Q: What does HSE12s+SOC give for Ta4V2C3 in P3m1 (fixed Ta4Nb2C3 cell)?
A: The calculated electronic band gap is 0.00 eV.

Q: What does r2SCAN+D3(BJ)-ATM give for WSeCl4 in P-1 (fixed WSCl4 cell)?
A: The calculated electronic band gap is 1.61 eV.